DFT results

At the LAK with a full core hole on r2SCAN geometries level, an O atom (neighbours Ga at 1.89 Å (which has 4 O), Zn at 2.01 Å (4 O), Zn at 2.03 Å (5 O), In at 2.12 Å (6 O)) in amorphous multicomponent oxide with In, Ga and Zn cations in a mole ratio of 1:1:2 (non-defective cell, melt-quench realization 6, spectrum broadened by 1 eV, photon energies calibrated using the experimental ZnO peak) (remark: not checked against measurements; a learned potential made the glass) shows a X-ray absorption cross-section σ at O K-edge peak 1 of 2 of 1.11 Mb and an absolute height of the 2nd of 2 peaks in the oxygen K-edge absorption spectrum of 0.50 Mb.

At the LAK with a full core hole on r2SCAN geometries level, an O atom (neighbours Ga at 1.84 Å (which has 4 O), Zn at 1.94 Å (4 O), Zn at 2.08 Å (5 O), Zn at 2.32 Å (5 O)) in amorphous GaZnO_x (Ga/Zn = 1/5) (non-defective cell, melt-quench realization 3, spectrum broadened by 1 eV, photon energies calibrated using the experimental ZnO peak) (remark: not checked against measurements; a learned potential made the glass) shows a X-ray absorption cross-section σ at O K-edge peak 1 of 2 of 0.96 Mb and an absolute height of the 2nd of 2 peaks in the oxygen K-edge absorption spectrum of 0.85 Mb.